## SrTh(BO3)2 (Pmn21)
HSE06 results
net magnetic moment μ: 0.00 Bohr magnetons per atom